First-principles data

crystal & symmetry & system & method & remark & result \\
\hline
ZnAuGe$_{2}$ & No. 31 & (100) surface plane, film thickness 4.0 Å & GGA-PBE & - & surface energy 0.51 J m-2 \\
Hf$_{4}$ZrTiN$_{6}$ & No. 12 & - & GGA-PBE & doubtful: it includes the strain energy of another functional's geometry & ΔH$_{f}$ -1.74 eV per atom \\
CoPdGeSi & No. 99 & - & GGA-PBE & - & c$_{33}$ 220.2 GPa; c$_{44}$ 84.60 GPa; Voigt-Reuss-Hill Poisson ratio ν$_{VRH}$ 0.374 \\
CdNiTiTe4 & - & neutral Cd vacancy in a sheet, 28-atom cell & GGA-PBE & - & thickness between the outermost atoms 10.87 Å; mean radial shift ⟨Δr⟩ of the defect's first neighbours (negative if inward) -0.204 Å; max. displacement of host atoms 0.479 Å \\
Si$_{2}$CGe & No. 160 & - & GGA-PBE & - & a-axis lattice constant 3.449 Å; length of lattice vector c 35.70 Å \\
HfSiO$_{4}$ & No. 65 & (010) surface plane, film thickness 13.0 Å & GGA-PBEsol & - & surface energy 1.32 J m-2 \\
ordered Ga$_{0.5}$Al$_{0.5}$Sb & No. 8 & (010) surface plane, film thickness 11.2 Å & GGA-PBE & - & density of electronic states g(E) within roughly 0.2 eV on either side of the Fermi level 0.297 states/eV per atom \\
MnZnS2 & - & (110) film, about 7 Å thick ({100} on the underlying cubic axes), with Sn for the outermost Mn & r²SCAN & - & computed band gap E$_{g}$ 0.00 eV \\